Computed values

compound  space group  case  theory  remark  ionization potential [eV]
AlBNP  Cm  (010) slab, 7.7 Å slab  DFT (PBE)  -  4.5
ZnMg$_{2}$O$_{3}$  P$\bar{3}$m1  (11$\bar{2}$0) slab, 7.5 Å slab  HSE06 hybrid DFT  -  5.5
ordered Ga$_{0.8}$Al$_{0.2}$As$_{0.8}$Sb$_{0.2}$  Cm  (010) slab, 6.1 Å slab  DFT (PBEsol)  -  5.0
BiSb3Se2Te4  Pm  sheet, 2 layers  PBE+D3  doubtful  3.6